DFT results

SrCd₂F₆ in C2/m was studied in DFT (r2SCAN), where its electron effective mass equals 0.58 m_0.